Simulation summary

A Si atom (bonded to 2 O at 1.64 to 1.92 Å and 2 Si at 2.35 to 2.38 Å; 4.1 Å from the defect's centre; 0.9 Å into the Si from the interface) at a Si vacancy (charge 0; 0.6 Å into the Si from the interface) in a stack of SiO2/Si(001) (model 3) was studied in HSE06 ΔSCF (remark: atoms' shifts narrowly missed their lab check; one small model of the interface; includes a wider rearrangement of the stack; atoms move off their sites; the frozen core made Si's shifts 12% too large in test molecules), where its Si 2p binding energy shift with respect to the same atom without the defect equals 0.25 eV.